Calculated properties

Compound; Space group; Case; Theory; Calculated direct gap E_g,dir [eV]
MgCuP (0 0 1); P4/nmm, no. 129; film thickness 18.3 Å; HSE06; 0.934
PtTeCl₂; P1̄, no. 2; -; N12-SX; 1.865
HgGa2Se2; C2/m; (010) surface, 9.3 Å film; HSE06; 1.436
Pb₄Se₃Te (0 0 1); P2₁/m, no. 11; film thickness 10.1 Å; HSE06; 1.524
PtSe₂ (platinum(IV) selenide); R3̄m, no. 166; ultrathin sheet, 5 monolayers; r2SCAN+rVV10; 0.905
Li4OBr2; I4/mmm; (100) surface, 9.7 Å film; rMS-RPBEl; 4.398
Cs₃TaO₄ (1 0 0); I4̄2m, no. 121; film thickness 6.1 Å; r2SCAN+D3(BJ)-ATM; 3.535
In₅N₂As₂Sb (112̄0); R3m, no. 160; film thickness 6.0 Å; HSE06; 0.894
Li2CaBr4; C2/m; (110) surface, 8.1 Å film; rMGGAC; 5.844
SnGe₂ (1 0 0); Imma, no. 74; 8.4 Å film with H-terminated surfaces; HSEsol; 1.481
CsO₂Cl (1 0 0); Cmcm, no. 63; film thickness 6.5 Å; GGA-PBEsol; 2.701
SrAg₂GeS₄; I222, no. 23; -; HSE06; 1.805
CaLaAgTe₃ (0 1 0); P2₁/m, no. 11; film thickness 10.8 Å; HSE06; 1.408
YAgS₂; P2/m, no. 10; -; HISS; 3.500
CuAsO₂; P1̄, no. 2; ultrathin sheet, 3 monolayers; LDA+U; 1.708
SrTaF₇; P2₁/m, no. 11; -; HSE06; 8.042